Computed values

Within DFT-r2SCAN, Si-segregated Cu(001)/TiN(001) coincidence interface (1 solute per 0.83 nm², 13:9 surface unit cell match, twist angle 33.7°, TiN strain 1.5% and 1.5%) (remark: this method missed its lab check; an idealized interface, with no sites tried inside the TiN) is found to have a Δ(2γ_int) per solute atom in the Rice-Wang model, solute on the TiN fracture surface (negative = embrittling) of 1.27 eV and a change in Griffith work of interfacial separation due to the solute, per unit area, solute on the TiN free surface after cleavage of 0.24 J/m^2.
Within DFT-r2SCAN, Cu substituting for Ti at the Σ13 (510)[001] symmetric tilt grain boundary in rock-salt TiN (Γ = 1/0.91 atoms/nm²) (remark: not checked against measurements) is found to have a Rice-Wang change in work of separation per solute atom, solute left in its as-cleaved position (negative if embrittling) of 0.33 eV, a change in work of separation per unit area (solute left in its as-cleaved position) of 0.06 J/m^2 and a surface binding energy of the solute with respect to a substitutional site in bulk TiN, solute left in place on cleavage, negative for binding of -0.45 eV.
Mo at the Σ3 (112)[1-10] symmetric tilt grain boundary in fcc Cu (one solute atom per 0.63 nm²) was studied in DFT-r2SCAN (remark: only its sign was checked against measurements), where its effect of solute on work of separation, per solute atom, Rice-Wang (positive = cohesion-enhancing, negative = embrittling), ground-state solute site on either fracture surface equals 0.14 eV and its change in work of separation per area, solute in the most favourable surface site on either side of the fracture equals 0.04 J/m^2.
W substituting for Sc at the Σ3 (112)[1-10] symmetric tilt grain boundary in L12 Al3Sc (one solute atom per 1.64 nm²) was studied in DFT-r2SCAN (remark: not checked against measurements; the host has moments that may be an artifact; the cut leaves faces that lie above the crystal's plain ones), where its effect of solute on work of separation, per solute atom, Rice-Wang (positive = cohesion-enhancing, negative = embrittling), ground-state solute site on either fracture surface equals -0.31 eV, its change in work of separation per area, solute in the most favourable surface site on either side of the fracture equals -0.03 J/m^2 and its surface segregation energy from a substitutional site in bulk Al$_{3}$Sc, solute at its most stable site on either fracture surface (negative if bound) equals -1.54 eV.
Within DFT-PBEsol, Au at the Ru(0001)/TiN(111) coincidence interface with Ti-terminated TiN (1 solute per 1.01 nm², 16:13 surface unit cell match, twist angle 13.9°, TiN strain 0.3% and 0.3%) (remark: the same calculation in r2SCAN missed its lab check; an idealized interface, with no sites tried inside the TiN; the conductor would break within itself first) is found to have a Δ(2γ_int) per solute atom in the Rice-Wang model, solute on the TiN fracture surface (negative = embrittling) of -1.07 eV.
Cr-doped Σ9 (114)[1-10] symmetric tilt grain boundary in bcc Mo (Γ = 1/0.84 atoms/nm²) was studied in DFT-r2SCAN (remark: only its sign was checked against measurements), where its effect of solute on work of separation, per solute atom, Rice-Wang (positive = cohesion-enhancing, negative = embrittling), ground-state solute site on either fracture surface equals -0.03 eV and its change in work of separation per area, solute in the most favourable surface site on either side of the fracture equals -0.01 J/m^2.
Ar at the (10-12)[1-210] symmetric tilt grain boundary of hcp Ru (Γ = 1/0.69 atoms/nm²) was studied in RPBE (remark: only its sign in r2SCAN was checked against measurements), where its Rice-Wang change in work of separation per solute atom, solute left in its as-cleaved position (negative if embrittling) equals -5.50 eV.
Within DFT-PBEsol, Si in bcc Ta at the Σ = 3 symmetric tilt boundary, GB plane (111), rotation axis [1-10] (Γ = 1/0.76 atoms/nm²) (remark: only its sign in r2SCAN was checked against measurements) is found to have an effect of solute on work of separation, per solute atom, Rice-Wang (positive = cohesion-enhancing, negative = embrittling), ground-state solute site on either fracture surface of 0.16 eV.
Within RPBE, Zr replacing Al at the Σ5 (310) symmetric tilt boundary about [001] in the θ phase CuAl$_{2}$ (Γ = 1/0.91 atoms/nm²) (remark: not checked against measurements) is found to have an effect of solute on work of separation, per solute atom, Rice-Wang (positive = cohesion-enhancing, negative = embrittling), ground-state solute site on either fracture surface of 0.24 eV.
Within DFT-PBEsol, interstitial H at the coincidence interface of C54 TiSi2(001) with N-terminated wurtzite AlN(000-1) (one solute atom per 0.79 nm², matched at 4:9 surface cells, rotated by 0.1°, AlN strained by 2.5% and 1.9%, with a the shortest axis and c the longest) (remark: the same calculation in r2SCAN missed its lab check; an idealized interface, with no sites tried inside the AlN; on the faces it's nearly two separate defects; the conductor would break within itself first; the fracture surfaces are metastable) is found to have a Δ(2γ_int) per solute atom in the Rice-Wang model, solute on the TiSi$_{2}$ fracture surface (negative = embrittling) of -0.79 eV.
Within RPBE, Cu substituting for Ni at the (111) twin boundary in MnP-type NiSi (one solute atom per 1.14 nm²) (remark: not checked against measurements; the cut leaves faces that lie above the crystal's plain ones) is found to have an effect of solute on work of separation, per solute atom, Rice-Wang (positive = cohesion-enhancing, negative = embrittling), ground-state solute site on either fracture surface of -0.44 eV.
B at the Cu(111)/3C-SiC(111) coincidence interface with Si-terminated SiC (1 solute per 0.72 nm², 13:9 surface unit cell match, twist angle 13.9°, SiC strain -1.4% and -1.4%) was studied in RPBE (remark: the same calculation in r2SCAN missed its lab check; an idealized interface, with no sites tried inside the SiC; the conductor would break within itself first), where its Rice-Wang change in work of separation per solute atom, solute on the Cu fracture surface (negative if embrittling) equals 0.67 eV.
P substituting for Sc at the coincidence interface of Al$_{3}$Sc(111) with Si-terminated 3C-SiC(111) (1 solute per 1.16 nm², 4:13 surface unit cell match, twist angle 13.9°, SiC strain 4.1% and 4.1%) was studied in DFT-r2SCAN (remark: this method missed its lab check; an idealized interface, with no sites tried inside the SiC; the conductor would break within itself first; includes a transfer of charge that parted faces wouldn't have), where its Δ(2γ_int) per solute atom in the Rice-Wang model, solute on the SiC fracture surface (negative = embrittling) equals -0.01 eV and its change in Griffith work of interfacial separation due to the solute, per unit area, solute on the SiC free surface after cleavage equals 0.00 J/m^2.
Within DFT-r2SCAN, Zr_Rh at the Σ5 (310)[001] STGB of CsCl-type RhAl (Γ = 1/0.84 atoms/nm²) (remark: not checked against measurements) is found to have an effect of solute on work of separation, per solute atom, Rice-Wang (positive = cohesion-enhancing, negative = embrittling), ground-state solute site on either fracture surface of -0.35 eV, a change in work of separation per area, solute in the most favourable surface site on either side of the fracture of -0.07 J/m^2 and a surface segregation energy from a substitutional site in bulk RhAl, solute at its most stable site on either fracture surface (negative if bound) of -3.09 eV.
interfacial Ni in the Ir(111)/Al$_{2}$O$_{3}$(0001) coincidence interface (alpha polymorph of Al$_{2}$O$_{3}$, Al-terminated) (1 solute per 0.77 nm², 3:1 surface unit cell match, twist angle 30°, Al$_{2}$O$_{3}$ strain -1.1% and -1.1%) was studied in DFT-r2SCAN (remark: this method missed its lab check; an idealized interface, with no sites tried inside the Al2O3; the cell's two interfaces act on each other across the thin layer), where its Rice-Wang change in work of separation per solute atom, solute on the Ir fracture surface (negative if embrittling) equals 0.06 eV and its change in work of separation per unit area (solute on the Ir fracture surface) equals 0.01 J/m^2.
Ge at the coincidence interface of Mo(110) with Ru(0001) (one solute atom per 1.05 nm², matched at 15:16 surface cells, rotated by 24.7°, Ru strained by 3% and 0.9%) was studied in DFT-r2SCAN (remark: this method missed its lab check; an idealized interface, with no sites tried inside the Ru), where its Rice-Wang change in work of separation per solute atom, solute on the Ru fracture surface (negative if embrittling) equals -0.66 eV and its change in work of separation per unit area (solute on the Ru fracture surface) equals -0.10 J/m^2.
Within DFT-r2SCAN, Sn at the coincidence-site interface formed by Mo(110) and wurtzite-type AlN(000-1) with N termination (1 solute per 0.84 nm², 6:5 surface unit cell match, twist angle 19.5°, AlN strain 1.4% and -0.6%) (remark: this method missed its lab check; an idealized interface, with no sites tried inside the AlN; includes a transfer of charge that parted faces wouldn't have) is found to have a Δ(2γ_int) per solute atom in the Rice-Wang model, solute on the AlN fracture surface (negative = embrittling) of -3.44 eV and a change in Griffith work of interfacial separation due to the solute, per unit area, solute on the AlN free surface after cleavage of -0.65 J/m^2.
W substituted at Cu sites of the θ-CuAl$_{2}$(001)/TiN(001) coincidence interface, Al-terminated on the θ-CuAl$_{2}$ side (1 solute per 0.72 nm², 1:4 surface unit cell match, twist angle 0°, TiN strain 0.3% and 0.3%) was studied in DFT-PBEsol (remark: the same calculation in r2SCAN missed its lab check; an idealized interface, with no sites tried inside the TiN; may depend strongly on the coverage), where its Δ(2γ_int) per solute atom in the Rice-Wang model, solute on the CuAl$_{2}$ fracture surface (negative = embrittling) equals 0.58 eV.
S substituting for Al at the coincidence interface of Al$_{3}$Sc(111) with N-terminated wurtzite AlN(000-1) (1 solute per 1.16 nm², 4:13 surface unit cell match, twist angle 13.9°, AlN strain 3.2% and 3.2%) was studied in DFT-r2SCAN (remark: this method missed its lab check; an idealized interface, with no sites tried inside the AlN; the conductor would break within itself first; the fracture surfaces are metastable), where its Δ(2γ_int) per solute atom in the Rice-Wang model, solute on the Al$_{3}$Sc fracture surface (negative = embrittling) equals -1.10 eV and its change in Griffith work of interfacial separation due to the solute, per unit area, solute on the Al$_{3}$Sc free surface after cleavage equals -0.15 J/m^2.
Within DFT-r2SCAN, Bi at the coincidence-site interface formed by Cu(111) and wurtzite-type AlN(0001) with Al termination (1 solute per 0.72 nm², 13:9 surface unit cell match, twist angle 13.9°, AlN strain -2.2% and -2.2%) (remark: this method missed its lab check; an idealized interface, with no sites tried inside the AlN; the conductor would break within itself first; includes a transfer of charge that parted faces wouldn't have) is found to have a Δ(2γ_int) per solute atom in the Rice-Wang model, solute on the AlN fracture surface (negative = embrittling) of -3.20 eV and a change in Griffith work of interfacial separation due to the solute, per unit area, solute on the AlN free surface after cleavage of -0.71 J/m^2.
Within RPBE, Sb substituting for Si at the coincidence interface of Si-terminated NiSi2(111) with Si-terminated 3C-SiC(111) (one solute atom per 1.13 nm², matched at 9:13 surface cells, rotated by 13.9°, SiC strained by 2.9% and 2.9%) (remark: the same calculation in r2SCAN missed its lab check; an idealized interface, with no sites tried inside the SiC; the conductor would break within itself first) is found to have a Δ(2γ_int) per solute atom in the Rice-Wang model, solute on the NiSi$_{2}$ fracture surface (negative = embrittling) of -1.38 eV.
Within RPBE, Ta_Al at the Σ5 (310)[001] STGB of CsCl-type IrAl (Γ = 1/0.85 atoms/nm²) (remark: not checked against measurements) is found to have an effect of solute on work of separation, per solute atom, Rice-Wang (positive = cohesion-enhancing, negative = embrittling), ground-state solute site on either fracture surface of -0.03 eV.
Mn occupying Mo sites at the (211) twin boundary of C11b MoSi$_{2}$ (Γ = 1/0.85 atoms/nm²) was studied in DFT-r2SCAN (remark: not checked against measurements), where its effect of solute on work of separation, per solute atom, Rice-Wang (positive = cohesion-enhancing, negative = embrittling), ground-state solute site on either fracture surface equals -0.81 eV, its change in work of separation per area, solute in the most favourable surface site on either side of the fracture equals -0.15 J/m^2 and its surface segregation energy from a substitutional site in bulk MoSi$_{2}$, solute at its most stable site on either fracture surface (negative if bound) equals -1.32 eV.
Mo in the symmetric tilt Σ3(111)/[1-10] GB of fcc Ir (Γ = 1/0.77 atoms/nm²) was studied in DFT-PBEsol (remark: only its sign in r2SCAN was checked against measurements), where its effect of solute on work of separation, per solute atom, Rice-Wang (positive = cohesion-enhancing, negative = embrittling), ground-state solute site on either fracture surface equals -0.22 eV.